We ran HSE06 on Hf substituting for Ti (site 1 of 4) in Ti2Pt2GeSi [R3m] (25% Hf doping) and found that its lattice constant a is 4.201 Å, its lattice constant c is 41.22 Å, its mean distance from the doped site to its 4 nearest neighbours is 2.633 Å and its change in volume per atom is 2.803 %.